Simulation summary

We ran r2SCAN+rVV10 on wurtzite ZnO with 2.08% of the anions replaced by Se (stress-free, Zn48O47Se cell, lowest unconstrained path found for polarization reversal in 48 formula units) (remark: not checked against measurements) and found that its polarization switching barrier is 63.3 meV per formula unit.
We ran r2SCAN+rVV10 on Sc-substituted wurtzite Zn0.67Mg0.33O (cation-site fraction 4.17%) with compensating cation vacancies (cation-site fraction 2.08%) (stress-free, one quasi-random Zn29Mg16Sc2O48 cell, uniform polarization reversal through the layered hexagonal structure) (remark: not checked against measurements) and found that its polarization switching barrier is 24.8 meV per formula unit and its energy difference between the reversed and initial states at fixed dopant positions is 0.1 meV per formula unit.
We ran PBEsol on polar orthorhombic HfO2 (space group Pca2_1) with 6.25% of the cations replaced by Gd and 3.12% of the anions replaced by F (stress-free, one quasi-random Hf30Gd2O62F2 cell, uniform polarization reversal through the tetragonal structure) (remark: not checked against measurements; the tetragonal structure is distorted) and found that its polarization switching barrier is 72.4 meV per formula unit, its energy difference between the reversed and initial states at fixed dopant positions is 5.5 meV per formula unit and its ½ΔP on switching, c-axis component is 50.3 μC/cm2.
When polar orthorhombic (Pca21) Hf0.25Zr0.75O2 with Sr on 3.12% of the cation sites and compensating vacancies on 1.56% of the O sites (stress-free, one quasi-random Zr24Hf7SrO63 cell, uniform polarization reversal with oxygen crossing the cation planes, through Pbcm) is calculated with LDA (remark: not checked against measurements), the polarization switching barrier is 136.6 meV per formula unit, the energy difference between the reversed and initial states at fixed dopant positions is 0.2 meV per formula unit and the ½ΔP on switching, c-axis component is 64.7 μC/cm2.